First-principles data

LDA (VWN) predicts that Hf1 S2 (Fd-3m) (remark: doubtful: it includes the strain energy of another functional's geometry) has an energy relative to the 1T phase of 10.97 meV/atom.